According to r²SCAN, a single Rh interstitial in low-density amorphous SiO₂ (net charge 0, mean of the cells) (remark: not checked against measurements; the glass is a bond-switching model) has a barrier to migrate 10 Å from its lowest site of 1.24 eV. At the PBEsol on r²SCAN geometries level, interstitial Ca in amorphous SiOCN containing 11% H (net charge 0, mean of the cells) (remark: not checked against measurements; the glass is a bond-switching model) shows a barrier to migrate 10 Å from its lowest site of 2.05 eV.